First-principles data

We ran r2SCAN+rVV10 on CaY2SnO6 (space group R3) (+4.5% biaxial strain in the (10-10) plane) and found that its strain energy per atom is 35.66 meV per atom and its average in-plane stress (tensile positive) is 8.989 GPa.

We ran DFT-r2SCAN on MgSnO3 (space group P21/m) (-2.4% uniaxial strain along [010], other dimensions held) and found that its strain energy per atom is 6.405 meV per atom and its σ_uniaxial (tensile > 0) is -6.683 GPa.

We ran MS-PBEl on hexagonal-diamond Ge (+1.6% biaxial strain in the (0001) plane) and found that its strain energy per atom is 8.375 meV per atom and its average in-plane stress (tensile positive) is 3.454 GPa.

We ran PET-OMat-S (machine-learned potential) on K4H2ClBr (space group P2/m) (-3% biaxial strain in the (001) plane) and found that its strain energy per atom is 4.304 meV per atom and its average in-plane stress (tensile positive) is -0.815 GPa.

When W2NiAl3 (space group R-3m) (-4.5% uniaxial strain along [0001]) is calculated with EAM (force field) (remark: doubtful: it relaxed to a cell whose proportions differ from the given one's by over 8%), the strain energy per atom is 17.89 meV per atom and the σ_uniaxial (tensile > 0) is -8.257 GPa.

When RuB2 (space group Pmmn) (-0.5% biaxial strain in the (100) plane) is calculated with MACE-MPA-0 (machine-learned potential), the strain energy per atom is 0.909 meV per atom and the average in-plane stress (tensile positive) is -3.285 GPa.

When WO3 (space group Pbcn) (-0.5% uniaxial strain along [100]) is calculated with DFT-r2SCAN, the strain energy per atom is 1.753 meV per atom and the σ_uniaxial (tensile > 0) is 1.383 GPa.

We ran DFT-PBEsol on CdIn2SnO6 (space group R3) (+3% uniaxial strain along [1-100], other dimensions held) (remark: doubtful: two programs disagree under PBEsol) and found that its strain energy per atom is 9.118 meV per atom.

When MgZnPb2As4 (space group I-4) (-1.2% uniaxial strain along [100]) is calculated with DFT-PBEsol, the strain energy per atom is 0.409 meV per atom and the σ_uniaxial (tensile > 0) is -0.394 GPa.

When ordered Cd0.5Zn0.5S (space group R3m) (-1.6% uniaxial strain along [0001]) is calculated with DFT-r2SCAN, the strain energy per atom is 1.785 meV per atom and the σ_uniaxial (tensile > 0) is -1.508 GPa.

When cassiterite (SnO2) (+4.5% shear strain between [001] and [110]) is calculated with PET-OMAD-S (machine-learned potential), the strain energy per atom is 6.709 meV per atom and the shear stress is 3.959 GPa.

When CaO (space group P63/mmc) (-0.75% biaxial strain in the (0001) plane) is calculated with DFT-PBEsol, the strain energy per atom is 1.319 meV per atom and the average in-plane stress (tensile positive) is -2.111 GPa.